At the OFR2 level, an Al atom occupying a Si lattice site (site 7 of 8) in Hf3Ti5Si8 (Pm) (x_Al = 12.5%) shows a density of states within about 0.4 eV of the Fermi energy of 0.420 states/eV per atom. At the r2SCAN level, a neutral Nb-site vacancy in NbRh7 (Fm-3m) (32-atom supercell) shows a density of states within about 0.4 eV of the Fermi energy of 1.012 states/eV per atom. At the PBEsol level, In7GeN6As2 (P1) (two solute atoms near each other) shows a density of states within about 0.4 eV of the Fermi energy of 0.103 states/eV per atom. According to HSEsol, neutral antisite Cu on the Co sublattice in CuCo3Ni2S8 (R3m) (28-atom supercell) has a density of states within about 0.4 eV of the Fermi energy of 0.279 states/eV per atom. At the r2SCAN+rVV10 level, a neutral In-site vacancy (site 2 of 2) in Ca9In3N2 (P-3m1) (28-atom supercell) (remark: doubtful: the average over energy may be far from the value at the Fermi level itself, and can even change the other way) shows a density of states within about 0.4 eV of the Fermi energy of 0.633 states/eV per atom. At the r2SCAN+SOC level, a Hf atom occupying a Pd lattice site (site 1 of 3) in PdSe (P42/m) (on 1 of 16 sublattice sites) shows a density of states within about 0.4 eV of the Fermi energy of 0.225 states/eV per atom. According to r2SCAN, Zr2Ta3Si4 (P21/c) has a density of states within about 0.4 eV of the Fermi energy of 0.334 states/eV per atom. At the HSEsol level, Hf8PtAu15Al8 (F-43m) (remark: doubtful) shows a density of states within about 0.4 eV of the Fermi energy of 0.195 states/eV per atom. At the r2SCAN level, a neutral Sc-site vacancy (next to 6 Ag, 2 Cu and 6 Sc) in Sc6Ag5Cu (Immm) (24-atom supercell) shows a density of states within about 0.4 eV of the Fermi energy of 0.817 states/eV per atom. According to PBEsol, RuCo2NiPtAl5 (Amm2) has a density of states within about 0.4 eV of the Fermi energy of 0.444 states/eV per atom and an enthalpy of mixing ΔH_mix from the Amm2 end members RuCo2Ni2Al5 and RuCo2Pt2Al5 of 11.01 meV atom⁻¹. According to r2SCAN, a Cd atom occupying an Ag lattice site (site 3 of 3) in AuAg5In2 (Pbam) (on 1 of 20 sublattice sites) has a density of states within about 0.4 eV of the Fermi energy of 0.275 states/eV per atom. At the SCAN level, a neutral Ge-site vacancy in ScNbGe (I4/mmm) (30-atom supercell) shows a density of states within about 0.4 eV of the Fermi energy of 0.836 states/eV per atom.